MgTm₂CS₂ (space group P3̄m1) was studied in r²SCAN+rVV10, where its energy above the convex hull of competing phases equals 10 meV atom⁻¹.
KTlIn<sub>2</sub>Ta<sub>3</sub>WO<sub>12</sub> (space group P-1, #2) was studied in DFT-r2SCAN (remark: with spin-orbit coupling), where its energy above the convex hull of competing phases equals 73 meV atom⁻¹.
Li16Zn8Al16Se39 (space group P1) was studied in r²SCAN+rVV10, where its energy above the convex hull of competing phases equals 38 meV atom⁻¹.
Within DFT-r2SCAN, LaEuN<sub>3</sub> (space group Cmcm, #63) is found to have an energy above the convex hull of competing phases of 19 meV atom⁻¹ and a total DOS at the Fermi energy of 0.38 per eV per atom.